First-principles data

formula & symmetry & functional & result \\
\hline
MgSr$_5$Ba$_6$ & Immm & r2SCAN meta-GGA & ⟨q$_{Bader}$⟩(Ba) 0.50 e; ⟨q$_{Bader}$⟩(Sr) -0.29 e; ⟨q$_{Bader}$⟩(Mg) -1.55 e \\
HfZr2NbN & P4/mmm & r2SCAN meta-GGA & ⟨q$_{Bader}$⟩(Hf) 0.96 e; ⟨q$_{Bader}$⟩(Zr) 1.12 e; ⟨q$_{Bader}$⟩(Nb) -1.17 e; ⟨q$_{Bader}$⟩(N) -2.03 e \\
Ag$_2$Ba & I4$_1$/amd & r2SCAN meta-GGA & ⟨q$_{Bader}$⟩(Ba) 1.28 e; ⟨q$_{Bader}$⟩(Ag) -0.64 e \\
AlRh$_3$Fe$_2$ & Cmmm & r2SCAN meta-GGA & ⟨q$_{Bader}$⟩(Fe) 0.68 e; ⟨q$_{Bader}$⟩(Rh) -1.13 e; ⟨q$_{Bader}$⟩(Al) 2.02 e \\
Ti6NbNi5 & Cmmm & r2SCAN meta-GGA & ⟨q$_{Bader}$⟩(Ti) 1.23 e; ⟨q$_{Bader}$⟩(Nb) -0.71 e; ⟨q$_{Bader}$⟩(Ni) -1.33 e \\
AgPt$_4$Pd$_2$ & C2/m & r2SCAN meta-GGA & ⟨q$_{Bader}$⟩(Pd) 0.07 e; ⟨q$_{Bader}$⟩(Pt) -0.09 e; ⟨q$_{Bader}$⟩(Ag) 0.24 e \\
CsPb2VI8 & P-1 & r²SCAN+U+rVV10 & ⟨q$_{Bader}$⟩(Cs) 0.84 e; ⟨q$_{Bader}$⟩(Pb) 1.02 e; ⟨q$_{Bader}$⟩(V) 1.44 e; ⟨q$_{Bader}$⟩(I) -0.54 e \\
calcium chlorite & Ccce & r²SCAN+rVV10 & ⟨q$_{Bader}$⟩(Ca) 1.65 e; ⟨q$_{Bader}$⟩(Cl) 1.02 e; ⟨q$_{Bader}$⟩(O) -0.92 e \\
Fe$_4$Zr$_4$Si$_7$ & I4/mmm & r2SCAN meta-GGA & ⟨q$_{Bader}$⟩(Zr) 1.40 e; ⟨q$_{Bader}$⟩(Fe) -0.27 e; ⟨q$_{Bader}$⟩(Si) -0.64 e \\
Nb2O5 & P212121 & r2SCAN meta-GGA & ⟨q$_{Bader}$⟩(Nb) 2.86 e; ⟨q$_{Bader}$⟩(O) -1.14 e \\
Ca2Ge2Bi & Cmmm & r²SCAN+rVV10 & ⟨q$_{Bader}$⟩(Ca) 1.37 e; ⟨q$_{Bader}$⟩(Ge) -0.93 e; ⟨q$_{Bader}$⟩(Bi) -0.89 e \\
arsenic monoselenide & Pmma & r²SCAN+rVV10 & ⟨q$_{Bader}$⟩(As) 0.37 e; ⟨q$_{Bader}$⟩(Se) -0.37 e \\
Ga$_3$Zn$_9$W$_2$ & P$\bar{3}$m1 & r2SCAN meta-GGA & ⟨q$_{Bader}$⟩(W) 0.05 e; ⟨q$_{Bader}$⟩(Zn) 0.01 e; ⟨q$_{Bader}$⟩(Ga) -0.07 e \\
PN2H & P212121 & r2SCAN meta-GGA & ⟨q$_{Bader}$⟩(P) 3.67 e; ⟨q$_{Bader}$⟩(N) -2.07 e; ⟨q$_{Bader}$⟩(H) 0.47 e \\
VCoTlS$_3$ & P2$_1$/m & r2SCAN meta-GGA & ⟨q$_{Bader}$⟩(Tl) 0.64 e; ⟨q$_{Bader}$⟩(Co) 0.71 e; ⟨q$_{Bader}$⟩(V) 1.52 e; ⟨q$_{Bader}$⟩(S) -0.95 e \\
GaNi$_8$As$_2$ & C2/m & r2SCAN meta-GGA & ⟨q$_{Bader}$⟩(Ni) 0.00 e; ⟨q$_{Bader}$⟩(Ga) 0.40 e; ⟨q$_{Bader}$⟩(As) -0.21 e \\